Computed values

Hf4S3Te3Se2, sheet by SevenNet-l3i5 (machine-learned potential) => energy of mixing from Hf4S3Se5 and Hf4S3Te5 as such sheets 0.388 meV/atom